DFT results

crystal; space group; method; result
TaCuSi; Pnma, No. 62; r2SCAN; "plasma frequency 2.16 eV; rms Fermi velocity 5.38 ×10⁵ m/s; resistivity times mean free path 58.7 ×10⁻¹⁶ Ω m²; lowest plasma frequency 2.04 eV; highest plasma frequency 2.34 eV; resistivity times mean free path along best axis 52.0 ×10⁻¹⁶ Ω m²"
LaY2ScIn4; R-3m, No. 166; r2SCAN; "states at the Fermi level per eV per atom of its element (La 5d) 0.68; states at the Fermi level per eV per atom of its element (La 4f) 0.093; states at the Fermi level per eV per atom of its element (Y 4d) 0.74; states at the Fermi level per eV per atom of its element (Sc 3d) 0.96; states at the Fermi level per eV per atom of its element (In 5s) 0.057; states at the Fermi level per eV per atom of its element (In 5p) 0.24"